Simulation summary

HSE predicts that Ge on Y's site in cubic Y2O3 (space group Ia-3) (charge 0, spin 1/2, on the Y site with 6 O at a mean 2.28 Å, about C3 symmetry, nucleus: Y with 6 O at 2.27 to 2.32 Å, 5.45 Å from the atom with the most spin, mean of 3 alike) (remark: this charge is never the stable one; the isotropic part lacks core polarization) has a smallest-magnitude principal value of the ⁸⁹Y hyperfine tensor of -0.79 MHz, a ⁸⁹Y principal hyperfine coupling constant (intermediate in magnitude) of -0.80 MHz and an yttrium-89 principal hyperfine coupling of greatest magnitude of -0.92 MHz. HSE gives Y on Al's site next to a vacancy of N in wurtzite AlN (space group P63mc) (charge -2, spin 1/2, about Cs symmetry, nucleus: Y with 4 N at 2.22 to 2.90 Å, part of the defect and with the most spin) (remark: hardly checked against measurements for such a metal; the orbital term is left out, and may be large; the isotropic part lacks core polarization) a smallest-magnitude principal value of the ⁸⁹Y hyperfine tensor of -5.64 MHz, a ⁸⁹Y principal hyperfine coupling constant (intermediate in magnitude) of -11.6 MHz and an yttrium-89 principal hyperfine coupling of greatest magnitude of -46.1 MHz. HSE predicts that Si on Hf's site next to Y on Hf's site in HfSiO4 (space group I41/amd) (charge 0, spin 1/2, about Cs symmetry, nucleus: Y with 8 O at 2.20 to 2.50 Å, part of the defect, 2.5 Å from the atom with the most spin) (remark: a lower, rearranged state exists; the isotropic part lacks core polarization) has a smallest-magnitude principal value of the ⁸⁹Y hyperfine tensor of 2.67 MHz, a ⁸⁹Y principal hyperfine coupling constant (intermediate in magnitude) of 2.84 MHz and an yttrium-89 principal hyperfine coupling of greatest magnitude of 2.91 MHz. HSE predicts that the (C_O–Y_Hf) defect complex in polar orthorhombic hafnium dioxide (space group Pca21, no. 29) (charge 0, spin 1/2, on the O site with 4 Hf at a mean 2.18 Å, about C1 symmetry, nucleus: Y with 7 O at 2.16 to 3.00 Å and 1 C at 2.59 Å, part of the defect, 2.59 Å from the atom with the most spin) (remark: the electron may be partly the host's own; the isotropic part lacks core polarization) has a smallest-magnitude principal value of the ⁸⁹Y hyperfine tensor of -7.67 MHz, a ⁸⁹Y principal hyperfine coupling constant (intermediate in magnitude) of -7.86 MHz and an yttrium-89 principal hyperfine coupling of greatest magnitude of -16.4 MHz.